1. cobalt palladium silicide (CoPdSi4) (R-3m, rhombohedral), neutral vacancy on the Co sublattice, vs. pure elements, 24 atoms/cell: rSCAN (remark: doubtful: it includes the strain energy of another functional's geometry) defect formation energy 2.86 eV